Calculations on SnCd₂HgS₄ in No. 121 with rMS-RPBEl yield an electron band mass of 1.62 mₑ. Calculations on AuGaCl₄ in No. 2 with SCAN+rVV10 yield an electron band mass of 0.68 mₑ. Calculations on InGa3S4 in R3m (at 8 GPa) with rev-vdW-DF2 yield an electron band mass of 0.42 mₑ. With LAK, we obtain for InGaSeTe in No. 187 an electron band mass of 0.12 mₑ.